Computed values

Bi₂Se₃(0001) surface (R3̄c), film 9.7 angstroms in thickness by MS-PBEl (remark: doubtful: it includes the strain energy of another functional's geometry) => γ_surf 0.23 J/m^2
alpha-Sn (Fd-3m), Mg substituting for Sn, 1 in 32 by optB88-vdW => substitution energy E_sub 0.51 eV